According to r2SCAN, baddeleyite-type (P21/c) Hf₀.₅Zr₀.₅O₂ with Sc substituting 6.25% of the cations, dopant-compensating vacancies on 1.56% of the O sites and additional uncompensated vacancies on 3.12% of the O sites (zero external stress, random alloy modelled by one Hf₁₅Zr₁₅Sc₂O₆₁ SQS) (remark: not checked against measurements) has a mean static dielectric constant at fixed strain of 18.6, a mean optical dielectric constant of 4.99, an ε_min^S (static, smallest principal value) of 15.7, an intermediate principal low-frequency dielectric constant at constant strain, ionic plus electronic of 19.3 and a largest principal static dielectric constant at fixed strain of 20.8.
According to PBEsol, Sc/V co-substituted anatase TiO₂ with 1 Sc and 1 V on the Ti sublattice per 8 f.u. (most stable configuration found, cell and ions fully relaxed, P4̄2m symmetry, ideal anatase axes (a ≤ b), single-domain response at fixed strain, T = 0 K) (remark: the same calculation in r2SCAN+rVV10 missed its lab check) has an average total (electronic + ionic) dielectric constant of 52.3, a static dielectric tensor component ε_aa of 62.2, an ε_b(0) of 62.2 and a static permittivity ε_c of 32.7.
According to PBEsol, Sc-doped m-Hf₀.₅Zr₀.₅O₂ (P21/c), 6.25 cat% Sc, with 1.56% compensating O vacancies (+2% biaxial strain relative to the polar phase's (111) plane, lowest-energy orientation for this phase, one Hf₁₅Zr₁₅Sc₂O₆₃ SQS cell) (remark: not checked against measurements) has a mean static dielectric constant at fixed strain of 20.3, a clamped out-of-plane static dielectric constant, long axis tilted ~55° and 2-fold axis ~55° from the film normal, the normal lying within the obtuse angle of 20.6, a mean optical dielectric constant of 5.24, an ε_min^S (static, smallest principal value) of 17.1, an intermediate principal low-frequency dielectric constant at constant strain, ionic plus electronic of 21.4 and a largest principal static dielectric constant at fixed strain of 22.5.
At the PBEsol level, Be-doped m-Hf₀.₅Zr₀.₅O₂ (P21/c), 3.12 cat% Be, with 1.56% compensating O vacancies (-2% biaxial strain relative to the polar phase's (001) plane, lowest-energy orientation for this phase, one Zr₁₆Hf₁₅BeO₆₃ SQS cell) (remark: not checked against measurements) shows a mean static dielectric constant at fixed strain of 18.3, an out-of-plane static dielectric constant (constant strain, long axis parallel to the film normal, twofold axis perpendicular to it) of 15.7, a mean optical dielectric constant of 5.09, an ε_min^S (static, smallest principal value) of 15.5, an intermediate principal low-frequency dielectric constant at constant strain, ionic plus electronic of 19.5 and a largest principal static dielectric constant at fixed strain of 19.9.
According to r2SCAN+rVV10, Sb-doped m-ZrO₂ (P21/c), 6.25 cat% Sb, with 1.56% compensating O vacancies (zero external stress, random alloy modelled by one Zr₃₀Sb₂O₆₃ SQS) has a mean static dielectric constant at fixed strain of 20.9, an ε_min^S (static, smallest principal value) of 17.7, an intermediate principal low-frequency dielectric constant at constant strain, ionic plus electronic of 22.0 and a largest principal static dielectric constant at fixed strain of 23.1.
At the r2SCAN+rVV10 level, Hf₀.₅Zr₀.₅O₂ (monoclinic, P21/c) (+3% biaxial strain relative to the polar phase's (011) plane, lowest-energy orientation for this phase, one Hf₁₆Zr₁₆O₆₄ SQS cell) (remark: not checked against measurements) shows a mean static dielectric constant at fixed strain of 20.6, a static permittivity normal to the film (at fixed strain, with its long axis at about 45° to the film's normal, its twofold axis in the film's plane and the normal within its obtuse angle) of 21.3, a mean optical dielectric constant of 4.93, an ε_min^S (static, smallest principal value) of 17.6, an intermediate principal low-frequency dielectric constant at constant strain, ionic plus electronic of 21.9 and a largest principal static dielectric constant at fixed strain of 22.2.
According to LDA, Ti-substituted HfO₂ (monoclinic, P21/c) with a Ti cation fraction of 12.5% (zero external stress, random alloy modelled by one Hf₂₈Ti₄O₆₄ SQS) has a mean static dielectric constant at fixed strain of 19.6, an ε_min^S (static, smallest principal value) of 15.3, an intermediate principal low-frequency dielectric constant at constant strain, ionic plus electronic of 20.7 and a largest principal static dielectric constant at fixed strain of 22.8.
At the r2SCAN level, Be-doped m-HfO₂ (P21/c), 3.12 cat% Be, with 1.56% compensating O vacancies (zero external stress, random alloy modelled by one Hf₃₁BeO₆₃ SQS) shows a mean static dielectric constant at fixed strain of 17.3, an ε_min^S (static, smallest principal value) of 14.4, an intermediate principal low-frequency dielectric constant at constant strain, ionic plus electronic of 18.2 and a largest principal static dielectric constant at fixed strain of 19.3.
At the HSE06 level, Al/Ta co-doped tetragonal ZrO₂ (P42/nmc) with 3.12% Al and 3.12% Ta on the cation sites (zero external stress, random alloy modelled by one Zr₃₀AlTaO₆₄ SQS) (remark: the same calculation in r2SCAN+rVV10 missed its lab check) shows a mean static dielectric constant at fixed strain of 56.3, an ε_min^S (static, smallest principal value) of 18.3, an intermediate principal low-frequency dielectric constant at constant strain, ionic plus electronic of 59.3 and a largest principal static dielectric constant at fixed strain of 91.3.
According to r2SCAN, polar orthorhombic (Pca21) ZrO2 with Al on 6.25% of the cation sites and Ta on 6.25% of the cation sites ((001) film at -2% biaxial strain, one quasi-random Zr28Al2Ta2O64 cell) (remark: not checked against measurements) has a mean static dielectric constant at fixed strain of 25.0, an ε_⊥ (static, normal to the film plane, fixed strain) of 28.8, a mean optical dielectric constant of 5.00, a static dielectric constant along the long a axis at fixed strain of 20.7, an ε_22(0), electronic plus ionic, at fixed strain of 25.5 and a static dielectric constant parallel to the polarization axis c at constant strain of 28.8.
At the LDA level, Sr₅Ti₄O₁₃ (Ruddlesden-Popper) ((001) film at -0.5% biaxial strain, space group Ccce, the ideal Ruddlesden-Popper cell's axes a ≤ b, single domain at 0 K and fixed strain) (remark: the same calculation in r2SCAN+rVV10 missed its lab check) shows an average total (electronic + ionic) dielectric constant of 125, a static out-of-plane permittivity of 47.5, a static dielectric tensor component ε_aa of 163, an ε_b(0) of 163 and a static permittivity ε_c of 47.5.
At the PBEsol level, a perovskite cell of 8 CaTiO₃ units with 3 of its titanium atoms replaced by hafnium (single stress-free SQS, space group P1, pseudocubic axes a ≤ b ≤ c, single-domain response at 0 K and constant strain) (remark: the same calculation in r2SCAN+rVV10 missed its lab check; the cell is polar, so this may be a frozen ferroelectric's response; r2SCAN+rVV10 overestimates undoped CaTiO3's permittivity) shows an average total (electronic + ionic) dielectric constant of 64.3, a static dielectric tensor component ε_aa of 74.5, an ε_b(0) of 44.6 and a static permittivity ε_c of 73.9.
At the r2SCAN level, orthorhombic Pca2_1 HfO₂ with Al and Ce on 12.5% and 6.25% of the cation sites and compensating V_O on 3.12% of the O sites (zero external stress, random alloy modelled by one Hf₂₆Al₄Ce₂O₆₂ SQS) (remark: the cell is held, and may deform if free) shows a mean static dielectric constant at fixed strain of 27.9, a static dielectric constant along the long a axis at fixed strain of 21.3, an ε_22(0), electronic plus ionic, at fixed strain of 26.2 and a static dielectric constant parallel to the polarization axis c at constant strain of 36.2.
At the LDA level, La,Nb-codoped polar orthorhombic ZrO₂ (Pca2₁) with 12.5% La and 12.5% Nb on the cation sites (zero external stress, random alloy modelled by one Zr₂₄La₄Nb₄O₆₄ SQS) (remark: linear only in small fields; functionals disagree widely) shows a mean static dielectric constant at fixed strain of 34.5, a static dielectric constant along the long a axis at fixed strain of 24.4, an ε_22(0), electronic plus ionic, at fixed strain of 33.5 and a static dielectric constant parallel to the polarization axis c at constant strain of 45.5.
At the r2SCAN+rVV10 level, Lu-doped polar orthorhombic Hf₀.₅Zr₀.₅O₂ (Pca2₁) with Lu on 6.25% of cation sites and charge-compensating vacancies on 1.56% of O sites ((111) epitaxial film, +2% biaxial strain, alloy modeled by one Hf₁₅Zr₁₅Lu₂O₆₃ SQS) (remark: not checked against measurements) shows a mean static dielectric constant at fixed strain of 25.7, an ε_⊥ (static, normal to the film plane, fixed strain) of 24.1, a mean optical dielectric constant of 4.81, a static dielectric constant along the long a axis at fixed strain of 21.0, an ε_22(0), electronic plus ionic, at fixed strain of 26.9 and a static dielectric constant parallel to the polarization axis c at constant strain of 29.1.
According to r2SCAN+rVV10, Ti-substituted HfO₂ (monoclinic, P21/c) with a Ti cation fraction of 12.5% (-2% biaxial strain relative to the polar phase's (111) plane, lowest-energy orientation for this phase, one Hf₂₈Ti₄O₆₄ SQS cell) (remark: not checked against measurements; the monoclinic phase is strongly distorted) has a mean static dielectric constant at fixed strain of 27.4, a static permittivity normal to the film at fixed strain, with its long axis at about 55° to the film's normal, its twofold axis at about 55° to the film's normal and the normal within its acute angle of 27.8, a mean optical dielectric constant of 4.80, an ε_min^S (static, smallest principal value) of 15.6, an intermediate principal low-frequency dielectric constant at constant strain, ionic plus electronic of 24.7 and a largest principal static dielectric constant at fixed strain of 41.8.
At the LDA level, Hf₀.₅Zr₀.₅O₂:Ge (Pca2₁, Ge on 6.25% of cation sites) ((111) epitaxial film, +2% biaxial strain, alloy modeled by one Hf₁₅Zr₁₅Ge₂O₆₄ SQS) (remark: not checked against measurements) shows a mean static dielectric constant at fixed strain of 26.7, an ε_⊥ (static, normal to the film plane, fixed strain) of 26.9, a mean optical dielectric constant of 5.27, a static dielectric constant along the long a axis at fixed strain of 20.3, an ε_22(0), electronic plus ionic, at fixed strain of 29.3 and a static dielectric constant parallel to the polarization axis c at constant strain of 30.5.
At the LDA level, the monoclinic P21/c phase of HfO₂ with 1.56% uncompensated vacancies on the O sublattice (pseudomorphic to the polar phase's (111) plane biaxially strained by -2%, adopting its own minimum-energy orientation, Hf₃₂O₆₃ cell) (remark: not checked against measurements; the monoclinic phase is strongly distorted) shows a mean static dielectric constant at fixed strain of 19.8, a static permittivity normal to the film at fixed strain, with its long axis at about 55° to the film's normal, its twofold axis at about 55° to the film's normal and the normal within its acute angle of 19.2, a mean optical dielectric constant of 5.14, an ε_min^S (static, smallest principal value) of 15.0, an intermediate principal low-frequency dielectric constant at constant strain, ionic plus electronic of 19.2 and a largest principal static dielectric constant at fixed strain of 25.2.
At the LDA level, the tetragonal (P42/nmc) phase of ZrO₂ doped with Ni on 6.25% of cation sites, with 3.12% of the O sites vacant for charge compensation (zero external stress, random alloy modelled by one Zr₃₀Ni₂O₆₂ SQS) (remark: the same calculation in r2SCAN+rVV10 missed its lab check) shows a mean static dielectric constant at fixed strain of 36.3, an ε_min^S (static, smallest principal value) of 22.0, an intermediate principal low-frequency dielectric constant at constant strain, ionic plus electronic of 39.4 and a largest principal static dielectric constant at fixed strain of 47.7.
At the r2SCAN level, the tetragonal P42/nmc phase of Hf₀.₅Zr₀.₅O₂ with Al (6.25% of cation sites) and Si (3.12% of cation sites), charge-balanced by vacancies on 1.56% of the O sublattice (zero external stress, random alloy modelled by one Zr₁₅Hf₁₄Al₂SiO₆₃ SQS) (remark: the same calculation in r2SCAN+rVV10 missed its lab check; the tetragonal cell is distorted, and is tetragonal only on average) shows a mean static dielectric constant at fixed strain of 31.4, an ε_min^S (static, smallest principal value) of 19.8, an intermediate principal low-frequency dielectric constant at constant strain, ionic plus electronic of 34.5 and a largest principal static dielectric constant at fixed strain of 39.7.
At the PBEsol level, perovskite SrTiO3 with 1 La for Sr and 1 Al for Ti in 4 formula units (lowest arrangement found, (110) film clamped to the lattice of SrRuO3, space group P1, pseudocubic axes a ≤ b, single domain at 0 K and fixed strain) (remark: the same calculation in r2SCAN+rVV10 missed its lab check; functionals disagree on how polar it is; for one orientation of the dopants; the cell is polar, so this may be a frozen ferroelectric's response; omits the quantum motion that keeps real SrTiO3 non-polar) shows an average total (electronic + ionic) dielectric constant of 122, a static out-of-plane permittivity of 111, a static dielectric tensor component ε_aa of 143, an ε_b(0) of 140 and a static permittivity ε_c of 82.6.
According to LDA, Si-substituted HfO₂ (monoclinic, P21/c) with a Si cation fraction of 6.25% (-2% biaxial strain relative to the polar phase's (111) plane, lowest-energy orientation for this phase, one Hf₃₀Si₂O₆₄ SQS cell) (remark: not checked against measurements; the monoclinic phase is strongly distorted) has a mean static dielectric constant at fixed strain of 20.8, a static permittivity normal to the film at fixed strain, with its long axis at about 55° to the film's normal, its twofold axis at about 55° to the film's normal and the normal within its acute angle of 18.8, a mean optical dielectric constant of 4.90, an ε_min^S (static, smallest principal value) of 15.1, an intermediate principal low-frequency dielectric constant at constant strain, ionic plus electronic of 20.1 and a largest principal static dielectric constant at fixed strain of 27.2.
At the PBEsol level, TiO₂ (rutile) ((111) film strained 25% of the way to the lattice of SnO2, space group C2, the ideal rutile cell's axes a ≤ b, single domain at 0 K and fixed strain) (remark: the same calculation in r2SCAN+rVV10 missed its lab check; its symmetry isn't settled; undoped rutile TiO2 comes out much too soft) shows an average total (electronic + ionic) dielectric constant of 424, a static out-of-plane permittivity of 361, a static dielectric tensor component ε_aa of 220, an ε_b(0) of 220 and a static permittivity ε_c of 830.
At the r2SCAN+rVV10 level, polar orthorhombic (Pca21) Hf0.5Zr0.5O2 with Y on 12.5% of the cation sites and compensating vacancies on 3.12% of the O sites (stress-free, one quasi-random Hf14Zr14Y4O62 cell) shows a mean static dielectric constant at fixed strain of 24.2, a static dielectric constant along the long a axis at fixed strain of 20.4, an ε_22(0), electronic plus ionic, at fixed strain of 24.1 and a static dielectric constant parallel to the polarization axis c at constant strain of 28.2.